DFT results

Task: estimate the MS2 result for Na6Te2O8FCl (Fm-3m) (remark: doubtful: it includes the strain energy of another functional's geometry).
Answer: E_form -1.69 eV atom⁻¹